## c-Si, complex of substitutional C and substitutional As, energetically preferred configuration in each charge state
HSE06 hybrid DFT results
remark: the pair may not be bound
change in defect formation energy at -1.5% volumetric strain under hydrostatic deformation, charge state 0: -153 meV
change in defect formation energy at +1.5% volumetric strain under hydrostatic deformation, charge state 0: 144 meV
E_f(ε) − E_f(0) for charge state q = 0, biaxial strain ε = -2% in the (001) plane, most favorable orientation: -279 meV
E_f(ε) − E_f(0) for charge state q = 0, biaxial strain ε = +2% in the (001) plane, most favorable orientation: 221 meV
strain-induced shift in formation energy for the lowest-energy defect orientation, uniaxial stress along [110], -1% strain, q = 0: -115 meV
strain-induced shift in formation energy for the lowest-energy defect orientation, uniaxial stress along [110], +1% strain, q = 0: -2 meV

## β-SiC, Be-for-Si substitution, energetically preferred configuration in each charge state
HSE06 hybrid DFT results
remark: not checked against measurements
hydrostatic strain-induced shift in formation energy for charge state q = -2 at ΔV/V = -1.5%, with E_F at the valence band maximum: -10 meV
hydrostatic strain-induced shift in formation energy for charge state q = -2 at ΔV/V = +1.5%, with E_F at the valence band maximum: 4 meV
change in defect formation energy at -2% biaxial strain in the (001) plane, most favorable orientation, charge state -2, Fermi level at the VBM: -208 meV
change in defect formation energy at +2% biaxial strain in the (001) plane, most favorable orientation, charge state -2, Fermi level at the VBM: -309 meV
formation energy at -1% strain under [110] uniaxial stress relative to the unstrained crystal, charge state -2, energetically most favourable orientation, Fermi level at the valence band maximum: -145 meV
formation energy at +1% strain under [110] uniaxial stress relative to the unstrained crystal, charge state -2, energetically most favourable orientation, Fermi level at the valence band maximum: -80 meV

## hcp Ru, substitutional S
DFT (PBEsol) results
remark: this method missed its lab check
ΔE^f (hydrostatic, ΔV/V_0 = -1.5%): 23 meV
ΔE^f (hydrostatic, ΔV/V_0 = +1.5%): -39 meV
ΔE_f at -2% biaxial strain in the (001) plane: -100 meV
ΔE_f at +2% biaxial strain in the (001) plane: -44 meV
ΔE^f (σ ∥ [100], ε = -1%): -16 meV

## face-centered cubic Pt, substitutional Au
DFT (PBEsol) results
remark: this method missed its lab check
ΔE^f (hydrostatic, ΔV/V_0 = -1.5%): 48 meV
ΔE^f (hydrostatic, ΔV/V_0 = +1.5%): -48 meV
ΔE_f at -2% biaxial strain in the (111) plane: 53 meV
ΔE_f at +2% biaxial strain in the (111) plane: -45 meV
ΔE^f (σ ∥ [100], ε = -1%): 5 meV
ΔE^f (σ ∥ [100], ε = +1%): -6 meV

## c-BN, Co-for-B substitution, energetically preferred configuration in each charge state
HSE06 hybrid DFT results
remark: not checked against measurements
hydrostatic strain-induced shift in formation energy for charge state q = +1 at ΔV/V = -1.5%, with E_F at the valence band maximum: 291 meV
hydrostatic strain-induced shift in formation energy for charge state q = +1 at ΔV/V = +1.5%, with E_F at the valence band maximum: -283 meV
change in defect formation energy at -2% biaxial strain in the (001) plane, most favorable orientation, charge state +1, Fermi level at the VBM: 569 meV
change in defect formation energy at +2% biaxial strain in the (001) plane, most favorable orientation, charge state +1, Fermi level at the VBM: -506 meV
formation energy at -1% strain under [110] uniaxial stress relative to the unstrained crystal, charge state +1, energetically most favourable orientation, Fermi level at the valence band maximum: 172 meV
formation energy at +1% strain under [110] uniaxial stress relative to the unstrained crystal, charge state +1, energetically most favourable orientation, Fermi level at the valence band maximum: -184 meV

## hexagonal La2O3, complex of a La vacancy defect and a Si-for-La substitution, energetically preferred configuration in each charge state
HSE06 hybrid DFT results
remark: not checked against measurements
hydrostatic strain-induced shift in formation energy for charge state q = -2 at ΔV/V = -1.5%, with E_F at the valence band maximum: -50 meV
hydrostatic strain-induced shift in formation energy for charge state q = -2 at ΔV/V = +1.5%, with E_F at the valence band maximum: 6 meV
ΔE_form (-2% biaxial strain, (001) plane, q = -2, E_F at VBM): -673 meV
ΔE_form (+2% biaxial strain, (001) plane, q = -2, E_F at VBM): 90 meV
formation energy at -1% strain under [100] uniaxial stress relative to the unstrained crystal, charge state -2, energetically most favourable orientation, Fermi level at the valence band maximum: -131 meV
formation energy at +1% strain under [100] uniaxial stress relative to the unstrained crystal, charge state -2, energetically most favourable orientation, Fermi level at the valence band maximum: -29 meV

## beta-Ga2O3 (C2/m), complex of interstitial O and a Ge-for-Ga substitution, energetically preferred configuration in each charge state
HSE06 hybrid DFT results
remark: not checked against measurements
hydrostatic strain-induced shift in formation energy for charge state q = +1 at ΔV/V = -1.5%, with E_F at the valence band maximum: 124 meV
hydrostatic strain-induced shift in formation energy for charge state q = +1 at ΔV/V = +1.5%, with E_F at the valence band maximum: -120 meV
ΔE_form (-2% biaxial strain, (001) plane, q = +1, E_F at VBM): 245 meV
ΔE_form (+2% biaxial strain, (001) plane, q = +1, E_F at VBM): -138 meV
change in defect formation energy at -1% strain under uniaxial stress along [100], charge state +1, Fermi level at the VBM: -23 meV
change in defect formation energy at +1% strain under uniaxial stress along [100], charge state +1, Fermi level at the VBM: 24 meV

## bixbyite In2O3 (Ia-3), Ru-for-In substitution, energetically preferred configuration in each charge state
HSE06 hybrid DFT results
remark: the supercell may bias an open shell's anisotropy; not checked against measurements
hydrostatic strain-induced shift in formation energy for charge state q = +2 at ΔV/V = -1.5%, with E_F at the valence band maximum: -71 meV
hydrostatic strain-induced shift in formation energy for charge state q = +2 at ΔV/V = +1.5%, with E_F at the valence band maximum: 65 meV
change in defect formation energy at -2% biaxial strain in the (001) plane, most favorable orientation, charge state +2, Fermi level at the VBM: -30 meV
change in defect formation energy at +2% biaxial strain in the (001) plane, most favorable orientation, charge state +2, Fermi level at the VBM: 143 meV
formation energy at -1% strain under [110] uniaxial stress relative to the unstrained crystal, charge state +2, energetically most favourable orientation, Fermi level at the valence band maximum: -26 meV
formation energy at +1% strain under [110] uniaxial stress relative to the unstrained crystal, charge state +2, energetically most favourable orientation, Fermi level at the valence band maximum: 0 meV

## zinc-blende AlAs, complex of an As vacancy defect and a C-for-As substitution, energetically preferred configuration in each charge state
HSE06 hybrid DFT results
remark: not checked against measurements
change in defect formation energy at -1.5% volumetric strain under hydrostatic deformation, charge state 0: -303 meV
change in defect formation energy at +1.5% volumetric strain under hydrostatic deformation, charge state 0: 278 meV
E_f(ε) − E_f(0) for charge state q = 0, biaxial strain ε = +2% in the (001) plane, most favorable orientation: 282 meV
strain-induced shift in formation energy for the lowest-energy defect orientation, uniaxial stress along [110], +1% strain, q = 0: 34 meV

## zinc-blende GaAs (F-43m), B on Ga's site next to interstitial H, in its lowest form at each charge
HSE06 hybrid DFT results
hydrostatic strain-induced shift in formation energy for charge state q = -1 at ΔV/V = -1.5%, with E_F at the valence band maximum: -93 meV
hydrostatic strain-induced shift in formation energy for charge state q = -1 at ΔV/V = +1.5%, with E_F at the valence band maximum: 85 meV
change in defect formation energy at -2% biaxial strain in the (001) plane, most favorable orientation, charge state -1, Fermi level at the VBM: -231 meV
change in defect formation energy at +2% biaxial strain in the (001) plane, most favorable orientation, charge state -1, Fermi level at the VBM: -15 meV
formation energy at -1% strain under [110] uniaxial stress relative to the unstrained crystal, charge state -1, energetically most favourable orientation, Fermi level at the valence band maximum: -127 meV
formation energy at +1% strain under [110] uniaxial stress relative to the unstrained crystal, charge state -1, energetically most favourable orientation, Fermi level at the valence band maximum: -36 meV

## C (Fd-3m), complex of substitutional B and substitutional Al, energetically preferred configuration in each charge state
HSE06 hybrid DFT results
hydrostatic strain-induced shift in formation energy for charge state q = -1 at ΔV/V = -1.5%, with E_F at the valence band maximum: 506 meV
hydrostatic strain-induced shift in formation energy for charge state q = -1 at ΔV/V = +1.5%, with E_F at the valence band maximum: -499 meV
change in defect formation energy at -2% biaxial strain in the (001) plane, most favorable orientation, charge state -1, Fermi level at the VBM: 1018 meV
change in defect formation energy at +2% biaxial strain in the (001) plane, most favorable orientation, charge state -1, Fermi level at the VBM: -1444 meV
formation energy at -1% strain under [110] uniaxial stress relative to the unstrained crystal, charge state -1, energetically most favourable orientation, Fermi level at the valence band maximum: 192 meV
formation energy at +1% strain under [110] uniaxial stress relative to the unstrained crystal, charge state -1, energetically most favourable orientation, Fermi level at the valence band maximum: -396 meV

## wurtzite GaN, complex of the F interstitial and a Ga vacancy defect, energetically preferred configuration in each charge state
HSE06 hybrid DFT results
remark: not checked against measurements
hydrostatic strain-induced shift in formation energy for charge state q = -1 at ΔV/V = -1.5%, with E_F at the valence band maximum: 140 meV
hydrostatic strain-induced shift in formation energy for charge state q = -1 at ΔV/V = +1.5%, with E_F at the valence band maximum: -148 meV
ΔE_form (-2% biaxial strain, (001) plane, q = -1, E_F at VBM): 177 meV
ΔE_form (+2% biaxial strain, (001) plane, q = -1, E_F at VBM): -415 meV
formation energy at -1% strain under [100] uniaxial stress relative to the unstrained crystal, charge state -1, energetically most favourable orientation, Fermi level at the valence band maximum: -28 meV
formation energy at +1% strain under [100] uniaxial stress relative to the unstrained crystal, charge state -1, energetically most favourable orientation, Fermi level at the valence band maximum: -105 meV

## cubic Y2O3 (Ia-3), complex of a F-for-O substitution and a F-for-O substitution, energetically preferred configuration in each charge state
HSE06 hybrid DFT results
remark: not checked against measurements
change in defect formation energy at -1.5% volumetric strain under hydrostatic deformation, charge state 0: 77 meV
change in defect formation energy at +1.5% volumetric strain under hydrostatic deformation, charge state 0: -79 meV
E_f(ε) − E_f(0) for charge state q = 0, biaxial strain ε = -2% in the (001) plane, most favorable orientation: 93 meV
E_f(ε) − E_f(0) for charge state q = 0, biaxial strain ε = +2% in the (001) plane, most favorable orientation: -123 meV
strain-induced shift in formation energy for the lowest-energy defect orientation, uniaxial stress along [110], -1% strain, q = 0: 9 meV
strain-induced shift in formation energy for the lowest-energy defect orientation, uniaxial stress along [110], +1% strain, q = 0: -35 meV

## β-Si3N4 (P63/m), vanadium (V, which isn't a vacancy) on Si's site, in its lowest form at each charge
HSE06 hybrid DFT results
remark: the supercell may bias an open shell's anisotropy; not checked against measurements
hydrostatic strain-induced shift in formation energy for charge state q = -1 at ΔV/V = -1.5%, with E_F at the valence band maximum: 204 meV
hydrostatic strain-induced shift in formation energy for charge state q = -1 at ΔV/V = +1.5%, with E_F at the valence band maximum: -204 meV
ΔE_form (-2% biaxial strain, (001) plane, q = -1, E_F at VBM): 294 meV
ΔE_form (+2% biaxial strain, (001) plane, q = -1, E_F at VBM): -369 meV
formation energy at -1% strain under [100] uniaxial stress relative to the unstrained crystal, charge state -1, energetically most favourable orientation, Fermi level at the valence band maximum: 10 meV
formation energy at +1% strain under [100] uniaxial stress relative to the unstrained crystal, charge state -1, energetically most favourable orientation, Fermi level at the valence band maximum: -98 meV

## cubic BAs (F-43m), complex of the H interstitial and the H interstitial, energetically preferred configuration in each charge state
HSE06 hybrid DFT results
remark: not checked against measurements
change in defect formation energy at -1.5% volumetric strain under hydrostatic deformation, charge state 0: 158 meV
change in defect formation energy at +1.5% volumetric strain under hydrostatic deformation, charge state 0: -154 meV
E_f(ε) − E_f(0) for charge state q = 0, biaxial strain ε = -2% in the (001) plane, most favorable orientation: 317 meV
E_f(ε) − E_f(0) for charge state q = 0, biaxial strain ε = +2% in the (001) plane, most favorable orientation: -317 meV
strain-induced shift in formation energy for the lowest-energy defect orientation, uniaxial stress along [110], -1% strain, q = 0: 42 meV
strain-induced shift in formation energy for the lowest-energy defect orientation, uniaxial stress along [110], +1% strain, q = 0: -115 meV

## CaF2-type CoSi2, Pd-for-Co substitution
DFT (PBEsol) results
remark: not checked against measurements
ΔE^f (hydrostatic, ΔV/V_0 = -1.5%): 151 meV
ΔE^f (hydrostatic, ΔV/V_0 = +1.5%): -145 meV
ΔE_f at -2% biaxial strain in the (001) plane: 132 meV
ΔE_f at +2% biaxial strain in the (001) plane: -177 meV
ΔE^f (σ ∥ [100], ε = -1%): 21 meV
ΔE^f (σ ∥ [100], ε = +1%): -26 meV

## alpha-quartz SiO2 (P3_221), interstitial Si, energetically preferred configuration in each charge state
HSE06 hybrid DFT results
remark: a doubtful state; the supercell may bias an open shell's anisotropy; depends on the cell's size; not checked against measurements
hydrostatic strain-induced shift in formation energy for charge state q = +1 at ΔV/V = -1.5%, with E_F at the valence band maximum: 106 meV
hydrostatic strain-induced shift in formation energy for charge state q = +1 at ΔV/V = +1.5%, with E_F at the valence band maximum: -82 meV
ΔE_form (-2% biaxial strain, (001) plane, q = +1, E_F at VBM): 296 meV
ΔE_form (+2% biaxial strain, (001) plane, q = +1, E_F at VBM): -166 meV
formation energy at -1% strain under [100] uniaxial stress relative to the unstrained crystal, charge state +1, energetically most favourable orientation, Fermi level at the valence band maximum: 8 meV
formation energy at +1% strain under [100] uniaxial stress relative to the unstrained crystal, charge state +1, energetically most favourable orientation, Fermi level at the valence band maximum: -73 meV

## diamond-cubic Ge, C interstitial, energetically preferred configuration in each charge state
HSE06 hybrid DFT results
remark: the spin is unsure
change in defect formation energy at -1.5% volumetric strain under hydrostatic deformation, charge state 0: 85 meV
change in defect formation energy at +1.5% volumetric strain under hydrostatic deformation, charge state 0: -85 meV
E_f(ε) − E_f(0) for charge state q = 0, biaxial strain ε = -2% in the (001) plane, most favorable orientation: -178 meV
E_f(ε) − E_f(0) for charge state q = 0, biaxial strain ε = +2% in the (001) plane, most favorable orientation: -382 meV
strain-induced shift in formation energy for the lowest-energy defect orientation, uniaxial stress along [110], -1% strain, q = 0: -86 meV
strain-induced shift in formation energy for the lowest-energy defect orientation, uniaxial stress along [110], +1% strain, q = 0: -88 meV

## α-Al2O3 (R-3c), complex of an Al vacancy defect and a N-for-O substitution, energetically preferred configuration in each charge state
HSE06 hybrid DFT results
remark: the supercell may bias an open shell's anisotropy; not checked against measurements
hydrostatic strain-induced shift in formation energy for charge state q = -3 at ΔV/V = -1.5%, with E_F at the valence band maximum: 205 meV
hydrostatic strain-induced shift in formation energy for charge state q = -3 at ΔV/V = +1.5%, with E_F at the valence band maximum: -219 meV
ΔE_form (-2% biaxial strain, (001) plane, q = -3, E_F at VBM): 93 meV
ΔE_form (+2% biaxial strain, (001) plane, q = -3, E_F at VBM): -856 meV
formation energy at -1% strain under [100] uniaxial stress relative to the unstrained crystal, charge state -3, energetically most favourable orientation, Fermi level at the valence band maximum: 8 meV
formation energy at +1% strain under [100] uniaxial stress relative to the unstrained crystal, charge state -3, energetically most favourable orientation, Fermi level at the valence band maximum: -154 meV

## ordered Hf0.5Zr0.5O2 (Pc), Y-for-Zr substitution, ordered phase of the alloy, minimum-energy defect configuration at each q
HSE06 hybrid DFT results
remark: not checked against measurements
hydrostatic strain-induced shift in formation energy for charge state q = -1 at ΔV/V = -1.5%, with E_F at the valence band maximum: 138 meV
hydrostatic strain-induced shift in formation energy for charge state q = -1 at ΔV/V = +1.5%, with E_F at the valence band maximum: -128 meV
ΔE_form (-2% biaxial strain, (001) plane, q = -1, E_F at VBM): 228 meV
ΔE_form (+2% biaxial strain, (001) plane, q = -1, E_F at VBM): -192 meV
change in defect formation energy at -1% strain under uniaxial stress along [100], charge state -1, Fermi level at the VBM: 7 meV
change in defect formation energy at +1% strain under uniaxial stress along [100], charge state -1, Fermi level at the VBM: -5 meV

## fcc Au, substitutional Fe
DFT (PBEsol) results
remark: this method missed its lab check
ΔE^f (hydrostatic, ΔV/V_0 = -1.5%): -66 meV
ΔE^f (hydrostatic, ΔV/V_0 = +1.5%): 60 meV
ΔE_f at -2% biaxial strain in the (111) plane: -92 meV
ΔE_f at +2% biaxial strain in the (111) plane: 20 meV
ΔE^f (σ ∥ [100], ε = -1%): -5 meV
ΔE^f (σ ∥ [100], ε = +1%): 1 meV

## CuAu-I ordered In0.5Ga0.5As (P-4m2), gallium–arsenic divacancy, ordered phase of the alloy, minimum-energy defect configuration at each q
HSE06 hybrid DFT results
remark: not checked against measurements
change in defect formation energy at -1.5% volumetric strain under hydrostatic deformation, charge state 0: 5 meV
change in defect formation energy at +1.5% volumetric strain under hydrostatic deformation, charge state 0: -26 meV
formation enthalpy change of the defect in charge state 0 with -2% equibiaxial strain in the (001) plane: -5 meV
formation enthalpy change of the defect in charge state 0 with +2% equibiaxial strain in the (001) plane: -134 meV
change in defect formation energy at -1% strain under uniaxial stress along [100] of the tetragonal cell for charge state 0, most favorable orientation: -10 meV
change in defect formation energy at +1% strain under uniaxial stress along [100] of the tetragonal cell for charge state 0, most favorable orientation: -40 meV

## wurtzite AlN (P63mc), C on Al's site, in its lowest form at each charge
HSE06 hybrid DFT results
remark: not checked against measurements
hydrostatic strain-induced shift in formation energy for charge state q = -1 at ΔV/V = -1.5%, with E_F at the valence band maximum: -112 meV
hydrostatic strain-induced shift in formation energy for charge state q = -1 at ΔV/V = +1.5%, with E_F at the valence band maximum: 101 meV
ΔE_form (-2% biaxial strain, (001) plane, q = -1, E_F at VBM): -29 meV
ΔE_form (+2% biaxial strain, (001) plane, q = -1, E_F at VBM): -68 meV
formation energy at -1% strain under [100] uniaxial stress relative to the unstrained crystal, charge state -1, energetically most favourable orientation, Fermi level at the valence band maximum: -91 meV
formation energy at +1% strain under [100] uniaxial stress relative to the unstrained crystal, charge state -1, energetically most favourable orientation, Fermi level at the valence band maximum: -58 meV

## Ta (Im-3m), Nb on Ta's site
DFT (PBEsol) results
remark: this method missed its lab check
ΔE^f (hydrostatic, ΔV/V_0 = -1.5%): -3 meV
ΔE^f (hydrostatic, ΔV/V_0 = +1.5%): 2 meV
ΔE_f at -2% biaxial strain in the (110) plane: -10 meV
ΔE_f at +2% biaxial strain in the (110) plane: -2 meV
ΔE^f (σ ∥ [100], ε = -1%): 0 meV
ΔE^f (σ ∥ [100], ε = +1%): 1 meV